the reaction Rh(C2H4)2(acac)* → Rh(CH3C(O)CHC(CH2)O)(C2H4)2* + H* on Rh(211) precovered with 5.6 CH3 per nm², 1.78 nm² cell, acac: acetylacetonate by rev-vdW-DF2 → breaking C-H bond distance at the TS 1.45 Å, magnitude of the TS imaginary frequency with the slab atoms held fixed 732 cm-1, Q_ads^TS (Bader, net) -0.42 e, ΔE_ZPE‡ for the forward reaction -0.15 eV
the reaction CH3OH* → CH2OH* + H* on Ir(111) precovered with 2.9 CH2CHCH2 per nm², 1.03 nm² cell by rev-vdW-DF2 → breaking C-H bond distance at the TS 1.52 Å, magnitude of the TS imaginary frequency with the slab atoms held fixed 789 cm-1, Q_ads^TS (Bader, net) 0.01 e, ΔE_ZPE‡ for the forward reaction -0.14 eV